Simulation summary

formula & case & method & remark & shortest distance from the molecule's H to the surface's O [Å] & net Bader charge of the adsorbed molecule [e] \\
\hline
amorphous SiO2 with 4.1 OH per nm² & pyrrole adsorbed, 1.45 nm² cell & r²SCAN+rVV10 & one patch of a glass that a learned potential made; the reference surface relaxed to a lower form; the slab has a lower form & 1.99 & 0.05 \\